{"formula": "Ga2AlPAs2", "sg": "P3m1", "case": "under 4 GPa", "xc": "PBEsol+SOC", "calculated direct band gap [eV]": 1.278}